formula; system; method; remark; result
the reaction WO2Cl2* + Si* → WO2Cl* + SiCl* on Si-terminated tetragonal WSi2(112) precovered with 12.9 O per nm²; 1.24 nm² cell; r2SCAN+rVV10//rev-vdW-DF2; "this method puts whole depositions too far uphill; the surface itself rearranges; an adsorbed state may be short-lived; it may split as it lands; the layer rearranges into a higher form than its reference, and a lower one may exist; may include a further rebuilding of the surface"; reaction energy relative to isolated adsorbed species, without coadsorbate interactions -1.49 eV
adsorbed N₂H₄ → adsorbed NH₂NH + adsorbed H on Ru(0001) bearing 1.3 adsorbed chd per nm²; 1.59 nm² cell, chd: 1,3-cyclohexadiene; r2SCAN+rVV10//rev-vdW-DF2; "not checked against measurements; the search may have missed a lower arrangement of the layer"; reaction energy relative to isolated adsorbed species, without coadsorbate interactions -0.92 eV
HCOOH* → COOH* + H* on Mo(110) precovered with 7.1 CO/nm²; 1.12 nm² cell; r2SCAN+rVV10//rev-vdW-DF2; not checked against measurements; reaction energy relative to isolated adsorbed species, without coadsorbate interactions -0.42 eV
the reaction CH3CH2CH3* → CH3CH2CH2* + H* on Co/Si-terminated CoSi2(110); -; r2SCAN+rVV10//rev-vdW-DF2; not checked against measurements; reaction energy relative to isolated adsorbed species, without coadsorbate interactions -0.08 eV
reaction Zr(N(CH3)2)3(Cp)* + H* → Zr(N(CH3)2)3* + CpH* on Al-terminated D023-ZrAl3(110); -; optB88-vdW//rev-vdW-DF2; this method puts whole depositions too far uphill; reaction energy relative to isolated adsorbed species, without coadsorbate interactions -0.45 eV
reaction hfac* + HI* → Hhfac* + I* on Cu(111); Hhfac: hexafluoroacetylacetone (enol), hfac: hexafluoroacetylacetonate; r2SCAN+rVV10//rev-vdW-DF2; not checked against measurements; reaction energy relative to isolated adsorbed species, without coadsorbate interactions -1.39 eV
CoCl₂* + H* → CoCl* + HCl* step on the (110) surface of CoAl, Al/Co-terminated and precovered with 6.6 H per nm²; 0.91 nm² cell; r2SCAN+rVV10//rev-vdW-DF2; "this method puts whole depositions too far uphill; the energy of spin polarization is rev-vdW-DF2's; the slab's lower magnetic state isn't used"; reaction energy relative to isolated adsorbed species, without coadsorbate interactions 1.37 eV
glassy Zn₂SiO₄; reaction Si-O + HCl → Si-Cl + H-O of one molecule with one Si-O bond, at one 1.65 Å bond picked for a low transition state, with the attacked Si bonded to 4 O, and the leaving O to 1 Si and 3 Zn at angles of 89°, 121° and 123° to the bond; rev-vdW-DF2 on r2SCAN+rVV10 geometries; "the same calculation in r2SCAN+rVV10 missed its lab check on reaction energies; a learned potential made the glass; other bonds change too; the search is unsure in glasses with a metal; the molecule splits at another bond first; the attacked bond doesn't fully break"; reaction energy relative to the gas-phase molecule and the pristine glass (negative = exothermic) 0.94 eV
elementary step CH₂C(CH)O* → CHC(CH)O* + H* at the Al/Ru-terminated (110) surface of RuAl; -; rev-vdW-DF2; not checked against measurements; reaction energy relative to isolated adsorbed species, without coadsorbate interactions 0.39 eV
reaction HfCp(NH)Cl3* → Hf(HCl)CpNCl2* on Hf/N-terminated HfN(100); -; rev-vdW-DF2; "this method puts whole depositions too far uphill; an adsorbate's ring lies on the surface, and has nearly left its metal"; reaction energy relative to isolated adsorbed species, without coadsorbate interactions 2.67 eV
Si₀.₅Ge₀.₅(100)-(2×1) with one F per dimer atom; etch step (*Ge)2(*GeF)SiF + F(g) → (*Ge)(*GeF)SiF2 + *Ge• (F• breaking the Si-Ge back bond, from the Si side), at a site where one Si atom starts bonded to F at 1.59, Ge at 2.38, Ge at 2.39, Ge at 2.46 Å, 1.22 nm² cell; HSE06-D3(BJ)//r2SCAN+rVV10; "not checked against measurements; its electronic state is in doubt; one random arrangement of the alloy"; product energy with respect to the separated reactants -3.56 eV
the reaction Mo(OH)Cl4* → MoCl4* + OH* on Si-terminated Mo5Si3(110); -; RPBE//rev-vdW-DF2; "this method puts whole depositions too far uphill; a bond is so stretched that an adsorbate may be little more than its pieces"; reaction energy relative to isolated adsorbed species, without coadsorbate interactions -0.54 eV
β-ZrF₄(100) with one extra ZrF₄ unit; "ligand transfer F* + TiCl4 → Cl* + TiFCl3, which hands Cl to the added Zr atom (originally bonded to 6 F; already with 2 Cl in place of as many F), 1.54 nm² cell"; ωB97M-V//r2SCAN+rVV10; "not checked against measurements; other bonds change too"; "reaction energy from the separated reactants to the separated products 0.11 eV; energy change on desorption of the gaseous product 0.42 eV"
reaction cyclo[CH₂CH₂CH₂CH₂CH₂]* → cyclo[CH₂CH₂CH₂CH₂CH]* + H* on Al-terminated Ni₂Al₃(101̄1); -; RPBE//rev-vdW-DF2; not checked against measurements; reaction energy relative to isolated adsorbed species, without coadsorbate interactions -0.24 eV
reaction Al(CH₃)₃* → Al(CH₃)₂* + CH₃* on the Al/Ir termination of IrAl(110) precovered by CH₂CHCH₂ at 2.9 per nm²; 1.02 nm² cell; r2SCAN+rVV10//rev-vdW-DF2; "this method puts whole depositions too far uphill; a bond is so stretched that an adsorbate may be little more than its pieces; an adsorbed state may be short-lived; it may split as it lands"; reaction energy relative to isolated adsorbed species, without coadsorbate interactions -0.54 eV
reaction Me-amd* → CH3CNCH3* + CH3N* on Al/Cu-terminated θ-CuAl2(101); Me-amd: N,N'-dimethylacetamidinate; rev-vdW-DF2; not checked against measurements; reaction energy relative to isolated adsorbed species, without coadsorbate interactions -0.11 eV
H-terminated Ge(110) except at the reaction site; "reaction SiCl3* + H* → SiCl2* + HCl(g) (elimination from an adsorbed fragment; the group's Cl leaves with the other site's H) at two bonded surface atoms (Ge-SiCl3 and Ge-H), 1.36 nm² cell"; RPBE//r2SCAN+rVV10; not checked against measurements; reaction energy including product desorption, at the best site found 1.79 eV
glassy HfSiO₄; reaction Si-O + CH3OH → Si-OCH3 + H-O of one molecule with one Si-O bond, at one 1.66 Å bond picked as typical, with the attacked Si bonded to 4 O, and the leaving O to 1 Si and 2 Hf at angles of 100° and 101° to the bond; PBE0-D3(BJ) on r2SCAN+rVV10 geometries; "the same calculation in r2SCAN+rVV10 missed its lab check on reaction energies; a learned potential made the glass; other bonds change too; the search is unsure in glasses with a metal"; reaction energy relative to the gas-phase molecule and the pristine glass (negative = exothermic) 0.83 eV
surface reaction BOC(CF₃)(CHC(CF₃)(O))(ads) → hfac(ads) + B(ads) on Rh(100); hfac: hexafluoroacetylacetonate; rev-vdW-DF2; not checked against measurements; reaction energy relative to isolated adsorbed species, without coadsorbate interactions 0.15 eV
AlN(0001) with 3/4 ML F, relative to top-layer Al; etch step *AlF + HCl(g) → *AlF-Cl + H (on 1 N), where Cl is shared with Al (HCl splitting its H-Cl bond), at a site with one Al that starts bonded to F at 1.67, N at 1.91, N at 1.93 and N at 1.93 Å, 1.00 nm² cell; r2SCAN+rVV10; "not checked against measurements; other bonds change too; the polar slab has an unscreened field; the product isn't quite the equation's"; energy of reaction (infinitely separated reactants to product) -0.72 eV
SiIOCH₃* → CH₃O* + SiI* on the Si-terminated ZrSi₂(021) surface (c < a < b); -; rev-vdW-DF2; not checked against measurements; reaction energy relative to isolated adsorbed species, without coadsorbate interactions -0.79 eV
dissociation of adsorbed AlH(N(CH₃)₂) into adsorbed AlH and adsorbed N(CH₃)₂ on Al-terminated NiAl(100); -; optB88-vdW//rev-vdW-DF2; this method puts whole depositions too far uphill; reaction energy relative to isolated adsorbed species, without coadsorbate interactions -0.30 eV
transfer of one nitrogen atom from N₂O* to the surface, leaving NO*, on Ir(111) initially covered with 1.9 EtCp groups/nm²; 1.61 nm² cell; rev-vdW-DF2; "not checked against measurements; the layer rearranges into a lower form than its reference"; reaction energy relative to isolated adsorbed species, without coadsorbate interactions -1.03 eV
the reaction Mo(NH3)P(PF3)* → Mo(NH3)P* + PF3* on Mo/N-terminated β-Mo2N(001); -; RPBE//rev-vdW-DF2; this method puts whole depositions too far uphill; reaction energy relative to isolated adsorbed species, without coadsorbate interactions 0.05 eV
cleavage of SiH₃CH₃* into SiH₂CH₃* and H* on the (100) face of Co/Si-terminated CoSi predosed with 3.2 Me-amd per square nanometre; 1.56 nm² cell, Me-amd: N,N'-dimethylacetamidinate; optB88-vdW//rev-vdW-DF2; "not checked against measurements; it may split as it lands; the layer rearranges into a lower form than its reference; the layer has a lower arrangement that the search missed"; reaction energy relative to isolated adsorbed species, without coadsorbate interactions -0.18 eV
reaction HfCp2Cl* → HfCpCl* + (Cp)* on Si-terminated HfSi(210) (axes b < c < a); -; optB88-vdW//rev-vdW-DF2; this method puts whole depositions too far uphill; reaction energy relative to isolated adsorbed species, without coadsorbate interactions -0.46 eV
CH₂CCHCCH₂* → CH₂CCCCH₂* + H* on the Sc/Si-terminated ScSi(010) surface (lattice constants c < a < b); -; RPBE//rev-vdW-DF2; not checked against measurements; reaction energy relative to isolated adsorbed species, without coadsorbate interactions -0.12 eV
diamond(111) that is otherwise H-covered; "reaction NH2* → NH* + H* (decomposition of an adsorbed fragment; the group's H moves to a surface C atom that is two bonds from its site) at two neighbouring top atoms (C-NH2 and bare C), 0.88 nm² cell"; HSE06-D3(BJ)//r2SCAN+rVV10 with a ωB97M-V cluster correction; not checked against measurements; reaction energy (E_products − E_reactants) 0.00 eV
glassy Hf₂Si₂O₅N₂; reaction Hf-O + H2 → Hf-H + H-O of one molecule with one Hf-O bond, at one 2.17 Å bond picked as typical, with the attacked Hf bonded to 6 O and 1 N, and the leaving O to 1 Si and 2 Hf at angles of 98° and 121° to the bond; r2SCAN+rVV10; "this method missed its lab check on reaction energies; a learned potential made the glass; other bonds change too; the search is unsure in glasses with a metal; the attacked bond doesn't fully break"; reaction energy relative to the gas-phase molecule and the pristine glass (negative = exothermic) 1.75 eV
glassy GeS₂; reaction S-S + H2O → S-OH + H-S of one molecule with one S-S bond, at one 2.05 Å bond picked as typical, with the attacked S bonded to 1 S and 1 Ge, and the leaving S to 1 S and 1 Ge at an angle of 101° to the bond; r2SCAN+rVV10; "this method missed its lab check on reaction energies; a learned potential made the glass"; reaction energy relative to the gas-phase molecule and the pristine glass (negative = exothermic) 0.71 eV
clean bixbyite In₂O₃(111) surface; "etch step *OH + *OH → *O + H2O(g) (H2O forming from OH and a neighbouring OH; once the site has reacted with 2 HF), 1.78 nm² cell"; rev-vdW-DF2//r2SCAN+rVV10; "not checked against measurements; other bonds change too; the initial surface may have a lower form"; reaction energy (to the separated products, at the best site found) 1.64 eV
SiI₃N(C(CH₃)(NCH(CH₃)₂))(CH(CH₃)₂)* → iPr-amd* + SiI₃* on Ni/Si-terminated NiSi(010) (axes b < a < c); iPr-amd: N,N'-diisopropylacetamidinate; r2SCAN+rVV10//rev-vdW-DF2; "not checked against measurements; the surface itself rearranges; a lower, chelated state may have been missed; an adsorbate has partly split"; reaction energy relative to isolated adsorbed species, without coadsorbate interactions -3.07 eV